1. bare TiN(100) vs. a-SiO2, σ(OH) = 4.1 nm⁻², initial uptake of Mo(C6H6)2 after the inhibitor bis(dimethylamino)dimethylsilane (100 Pa; a full layer wherever it stays), precursor partial pressure 10 Pa: transition-state theory on optB88-vdW//r²SCAN+rVV10 (no better than guessing on published processes) (remark: r2SCAN+rVV10 missed its lab check on sticking probabilities; first steps on ideal surfaces, not a film's selectivity; one patch of a glass that a learned potential made; the limits are for a further step that takes 1 s or no time; the slab has a lower form; this approach missed its lab check on selectivity; uptake on SiO2 is rough; uptake on TiN(100) is rough) lower limit of log10 of the uptake rate on TiN(100) over that on SiO2 at 150 °C 3.2, upper limit of the base-10 logarithm of the uptake rate on TiN(100) relative to SiO2 at 150 °C 4.9